Calculated properties

- Ru6Ta5Ti [P2/m, #10], biaxial ε_∥ = -3%, (010) plane: DFT (r2SCAN) electronic DOS in a window of about ±0.4 eV centered on the Fermi energy 0.559 states/eV per atom, strain energy 39.89 meV/atom, average in-plane stress (σ_xx + σ_yy)/2 (tensile > 0) -14.27 GPa
- BaZnO2 [P3m1], at 0.5 GPa: revPBE theoretical lowest direct bandgap 1.439 eV